| formula | case | functional | remark | energy of adsorption, negative when adsorption is favorable [eV] |
|---|---|---|---|---|
| O₃/a-SiO₂ with 4.1 surface OH groups per nm² | coverage 0.69 × 10¹⁴ cm⁻², molecular state | HSE06-D3//r²SCAN+rVV10 | the same calculation in r2SCAN+rVV10 missed its lab check; one small patch, and a learned potential made the glass; the surface is metastable, as it has a lower form | -0.30 |